Computed values

## zinc-blende GaAs (space group F-43m), N on As's site next to interstitial H, charge 0, spin 1/2, about C3v symmetry, nucleus: As with 4 Ga at 2.45 to 2.48 Å, 8.4 Å from the atom with the most spin, mean of 6 alike
DD-PBE0 on HSE06 geometries results
remark: the isotropic part lacks core polarization
isotropic part of the ⁷⁵As hyperfine interaction: 5.52 MHz
⁷⁵As anisotropic hyperfine constant b (A∥ = a + 2b): 0.39 MHz